Calculated properties

According to PBEsol, Ag substituting for Cd in NiCdF6 [R-3] (1 in 4) has an extinction coefficient at 589 nm of 0.809, a refractive index at a wavelength of 193 nm of 1.006 and an extinction coefficient at 193 nm of 0.407.
According to SCAN, Ga1 Pd3 Sr1 [P4/nmm, No. 129] (remark: doubtful) has an extinction coefficient at 589 nm of 3.278.